Formula, Symmetry, Case, measured, Functional, Remark, Result
PrBi (praseodymium bismuthide), Fm-3m, hole carriers, -, hybrid DFT (HSE06), -, highest power factor over relaxation time (300 K) 0.51 ×10¹⁰ W/(m K² s); highest power factor over relaxation time (600 K) 2.1 ×10¹⁰ W/(m K² s); highest power factor over relaxation time (900 K) 5.4 ×10¹⁰ W/(m K² s)
Ba6Ti5OS15, C222_1, -, -, DFT (r2SCAN), -, highest polar longitudinal frequency 693 cm-1
Ba2LuInSe5, Cmc2_1, calculated at 300 K, -, r2SCAN+rVV10, -, median speed (heat carriers along the worst direction) 1.3 km/s; median lifetime (heat carriers along the worst direction) 22 ps
Be2GeSiP4, I-4, hole carriers, -, r2SCAN+SOC, -, highest power factor over relaxation time (300 K) 16 ×10¹⁰ W/(m K² s); highest power factor over relaxation time (600 K) 47 ×10¹⁰ W/(m K² s); highest power factor over relaxation time (900 K) 82 ×10¹⁰ W/(m K² s)
Pb6Se5, C2/m, -, -, r2SCAN+rVV10, has imaginary modes; without LO-TO splitting, highest zone-center phonon frequency 147 cm-1
Ba5Au2O8, I4/mmm, calculated at 300 K, -, DFT (r2SCAN), -, lattice thermal conductivity (a) 2.2 W/(m K); lattice thermal conductivity (b) 2.2 W/(m K); lattice thermal conductivity (c) 2.7 W/(m K)
Sr2ZnWO6, I4/m, -, "Sr(Zn0.5W0.5)O3 (alloy, P21/c): static permittivity 27.5 (ceramic, at 7.0 GHz)", DFT (r2SCAN), -, static dielectric constant 28.5
Sr2BiGaS5, Cmc21, -, -, r2SCAN and r2SCAN+rVV10, -, electronic permittivity 6.25; ionic permittivity 13.9; refractive index 2.50; birefringence 0.216; reflectance below the gap 0.184; electronic polarisability 33.1 Å³ per formula unit
LiVSi2O6 clinopyroxene, C2/c, -, -, r2SCAN+U and HSE06, -, electronic permittivity 3.09; ionic permittivity 5.46; refractive index 1.76; birefringence 0.056; reflectance below the gap 0.076; electronic polarisability 10.2 Å³ per formula unit
K3Cu3P2, R-3m, -, -, DFT (r2SCAN), -, "rms displacement at 298 K (K, c) 0.160 Å; rms displacement at 298 K (K, perpendicular to c) 0.160 Å; rms displacement at 298 K (Cu, c) 0.128 Å; rms displacement at 298 K (Cu, perpendicular to c) 0.143 Å; rms displacement at 298 K (P, c) 0.117 Å; rms displacement at 298 K (P, perpendicular to c) 0.133 Å"
RbC2O2, C2/m, -, -, DFT (r2SCAN), -, highest polar longitudinal frequency 1624 cm-1
Sr2MnTiO5, Ima2, -, -, r2SCAN+U and HSE06, -, static dielectric constant 37.6